## OH-terminated amorphous SiO2 (4.1 OH nm⁻²), reaction OH* + triazole → C2H2N3* + H2O (triazole = 1,2,4-triazole), 1.45 nm² cell, gas at 10 Pa
transition-state theory on optB88-vdW//r²SCAN+rVV10 results
remark: r2SCAN+rVV10 missed its lab check on sticking probabilities; one patch of a glass that a learned potential made; the slab has a lower form
log10 of the net rate per site in s⁻¹ at 150 °C, for this reaction in the absence of competing ones: -5.5
log10 of the net rate per site in s⁻¹ at 250 °C, for this reaction in the absence of competing ones: -3.3
log10 of the net rate per site in s⁻¹ at 350 °C, for this reaction in the absence of competing ones: -3.0
log10 of the net rate per site in s⁻¹ at 450 °C, for this reaction in the absence of competing ones: -2.8

## bare TiN(100), reaction [C4H9S]* + WCl5 → Cl* + [C4H9S]WCl4 at a full inhibitor layer of butanethiol (bound by BuSH → C4H9S* + ½ H2; 5.6 per nm²), less one molecule per cell,, 1.78 nm² cell, gas at 10 Pa
transition-state theory on optB88-vdW//r²SCAN+rVV10 results
remark: not checked against measurements; from a constrained structure, not a true saddle; in the adsorbed product the ligand only bridges to the surface; its electronic state is in doubt; other bonds change too; the reference layer relaxed to a lower form; the top may be a constrained point on the way into the layer; with estimated vibrations
log10 of the net rate per site in s⁻¹ at 250 °C, for this reaction in the absence of competing ones: -3.5
log10 of the net rate per site in s⁻¹ at 400 °C, for this reaction in the absence of competing ones: -3.0
log10 of the net rate per site in s⁻¹ at 550 °C, for this reaction in the absence of competing ones: -2.6

## hydroxylated m-ZrO2(-111) surface (4.5 bridging OH/nm²), reaction O-H* + HfCl4 → O-HfCl3* + HCl at a full inhibitor layer of aniline (bound by aniline + OH* → C6H6N* + H2O; 2.3 per nm²), less one molecule per cell,, 1.33 nm² cell, gas at 10 Pa
transition-state theory on optB88-vdW//r²SCAN+rVV10 results
remark: not checked against measurements; from a constrained structure, not a true saddle; the separated products may be too high; the true top may be higher; with estimated vibrations
log10 of the net rate per site in s⁻¹ at 150 °C, for this reaction in the absence of competing ones: 3.1
log10 of the net rate per site in s⁻¹ at 250 °C, for this reaction in the absence of competing ones: 4.1
log10 of the net rate per site in s⁻¹ at 350 °C, for this reaction in the absence of competing ones: 4.1

## OH-terminated amorphous HfO2 (6.7 OH nm⁻²), reaction O-H* + Hf(NEtMe)4 → O-Hf(NEtMe)3* + HNEtMe (Hf(NEtMe)4 = tetrakis(ethylmethylamido)hafnium) at a full inhibitor layer of acetylacetone (enol) (bound by Hacac + OH* → C5H7O2* + H2O; 3.3 per nm²), less one molecule per cell,, 1.19 nm² cell, gas at 10 Pa
transition-state theory on ωB97M-V//r²SCAN+rVV10 results
remark: not checked against measurements; crowded by its periodic images; one patch of a glass that a learned potential made; with estimated vibrations
log10 of the net rate per site in s⁻¹ at 150 °C, for this reaction in the absence of competing ones: -14.4
log10 of the net rate per site in s⁻¹ at 250 °C, for this reaction in the absence of competing ones: -13.1
log10 of the net rate per site in s⁻¹ at 350 °C, for this reaction in the absence of competing ones: -12.4

## bare (111) face of copper, reaction SiMe3(OMe) → C4H11OSi* + H* (by C-H scission; SiMe3(OMe) = methoxytrimethylsilane), 0.88 nm² cell, gas at 10 Pa
transition-state theory on rev-vdW-DF2//r²SCAN+rVV10 results
remark: this method missed its lab check on sticking probabilities; assumes that the H is carried off
log10 of the net rate per site in s⁻¹ at 150 °C, for this reaction in the absence of competing ones: -9.9
log10 of the net rate per site in s⁻¹ at 250 °C, for this reaction in the absence of competing ones: -8.1
log10 of the net rate per site in s⁻¹ at 350 °C, for this reaction in the absence of competing ones: -6.9
log10 of the net rate per site in s⁻¹ at 450 °C, for this reaction in the absence of competing ones: -6.0

## a-Si3N4 with 4.3 NH2/nm² and 4.3 NH/nm², reaction [C7H5O2]* + MoO2Cl2 → Cl* + [C7H5O2]MoO2Cl at a full inhibitor layer of benzoic acid (bound by PhCOOH + NH2* → C7H5O2* + NH3; 4.3 per nm²), less one molecule per cell,, 1.16 nm² cell, gas at 10 Pa
transition-state theory on r²SCAN+rVV10 results
remark: not checked against measurements; from a constrained structure, not a true saddle; its edge-sharing tetrahedra may be unusually reactive; one patch of a glass that a learned potential made; the slab has a lower form; the true top may be higher; with estimated vibrations
log10 of the net rate per site in s⁻¹ at 250 °C, for this reaction in the absence of competing ones: -8.5
log10 of the net rate per site in s⁻¹ at 400 °C, for this reaction in the absence of competing ones: -6.8
log10 of the net rate per site in s⁻¹ at 550 °C, for this reaction in the absence of competing ones: -5.6

## bare (0001) face of ruthenium, reaction HfCl4 → HfCl3* + Cl* at a full inhibitor layer of (dimethylamino)trimethylsilane (bound by SiMe3(NMe2) → SiC5H14N* + ½ H2; 1.9 per nm²), less one molecule per cell,, 1.57 nm² cell, gas at 10 Pa
transition-state theory on rev-vdW-DF2//r²SCAN+rVV10 results
remark: not checked against measurements; the product can fall back, so it assumes a further step that takes 1 s; with estimated vibrations
log10 of the net rate per site in s⁻¹ at 150 °C, for this reaction in the absence of competing ones: -2.7
log10 of the net rate per site in s⁻¹ at 250 °C, for this reaction in the absence of competing ones: -2.1
log10 of the net rate per site in s⁻¹ at 350 °C, for this reaction in the absence of competing ones: -1.7

## bare W(110), reaction Ru(EtCp)2 → Ru(EtCp)* + EtCp* (Ru(EtCp)2 = bis(ethylcyclopentadienyl)ruthenium) at a full inhibitor layer of acetylacetone (enol) (bound by Hacac → C5H7O2* + ½ H2; 2.7 per nm²), 1.48 nm² cell, gas at 10 Pa
transition-state theory on optB88-vdW//r²SCAN+rVV10 results
remark: not checked against measurements; a structure isn't fully relaxed; from a constrained structure, not a true saddle; the final products' energy is unknown; the inhibitors move aside, over an unknown barrier; with estimated vibrations
log10 of the net rate per site in s⁻¹ at 150 °C, for this reaction in the absence of competing ones: -52.9
log10 of the net rate per site in s⁻¹ at 250 °C, for this reaction in the absence of competing ones: -43.1
log10 of the net rate per site in s⁻¹ at 350 °C, for this reaction in the absence of competing ones: -36.5

## OH-terminated amorphous Al2O3 (7.2 OH nm⁻²), reaction O-H* + MoOF4 → O-MoOF3* + HF at a full inhibitor layer of bis(dimethylamino)dimethylsilane (bound by SiMe2(NMe2)2 + H* → SiC4H12N* + C2H7N; 1.8 per nm²), less one molecule per cell,, 1.11 nm² cell, gas at 10 Pa
transition-state theory on rev-vdW-DF2//r²SCAN+rVV10 results
remark: not checked against measurements; its electronic state is in doubt; one patch of a glass that a learned potential made; the slab has a lower form; with estimated vibrations
log10 of the net rate per site in s⁻¹ at 250 °C, for this reaction in the absence of competing ones: 4.2

## AlN(0001) (3 NH2 + 1 NH3 on every four surface Al atoms) with the surface product of N-H* + MoOCl4 → N-MoOCl3* + HCl, reaction MoOCl3* + H2 → MoHOCl2* + HCl, 1.00 nm² cell, gas at 10 Pa
transition-state theory on rev-vdW-DF2//r²SCAN+rVV10 results
remark: not checked against measurements; the polar slab has an unscreened field; the precursor's own reaction is doubtful; the reference surface relaxed to a lower form
log10 of the net rate per site in s⁻¹ at 150 °C, for this reaction in the absence of competing ones: -10.4
log10 of the net rate per site in s⁻¹ at 250 °C, for this reaction in the absence of competing ones: -7.4
log10 of the net rate per site in s⁻¹ at 350 °C, for this reaction in the absence of competing ones: -5.4
log10 of the net rate per site in s⁻¹ at 450 °C, for this reaction in the absence of competing ones: -4.0

## OH-terminated a-MoO3 (4.1 OH/nm²) as a model for molybdenum native oxide, reaction Mo(NMe2)4 → Mo(NMe2)3* + NMe2* (with one of the surface's O pulled off it and onto the Mo; Mo(NMe2)4 = tetrakis(dimethylamido)molybdenum), 1.46 nm² cell, gas at 10 Pa
transition-state theory on rev-vdW-DF2//r²SCAN+rVV10 results
remark: this method missed its lab check on sticking probabilities; from a constrained structure, not a true saddle; its electronic state is in doubt; one patch of a glass that a learned potential made; other bonds change too; with estimated vibrations
log10 of the net rate per site in s⁻¹ at 150 °C, for this reaction in the absence of competing ones: -11.1
log10 of the net rate per site in s⁻¹ at 250 °C, for this reaction in the absence of competing ones: -6.7
log10 of the net rate per site in s⁻¹ at 350 °C, for this reaction in the absence of competing ones: -3.6
log10 of the net rate per site in s⁻¹ at 450 °C, for this reaction in the absence of competing ones: -1.4

## bare (110) face of molybdenum, reaction Mo(NtBu)2(NMe2)2 → Mo(NtBu)2(NMe2)* + NMe2* (Mo(NtBu)2(NMe2)2 = bis(tert-butylimido)bis(dimethylamido)molybdenum) at a full inhibitor layer of (dimethylamino)trimethylsilane (bound by SiMe3(NMe2) → SiC5H14N* + ½ H2; 2.0 per nm²), 1.54 nm² cell, gas at 10 Pa
transition-state theory on rev-vdW-DF2//r²SCAN+rVV10 results
remark: not checked against measurements; a product has no bond to the surface, and might desorb; the inhibitors move aside, over an unknown barrier; the product can fall back, so it assumes a further step that takes 1 s; with estimated vibrations
log10 of the net rate per site in s⁻¹ at 150 °C, for this reaction in the absence of competing ones: -21.6
log10 of the net rate per site in s⁻¹ at 250 °C, for this reaction in the absence of competing ones: -21.0
log10 of the net rate per site in s⁻¹ at 350 °C, for this reaction in the absence of competing ones: -20.7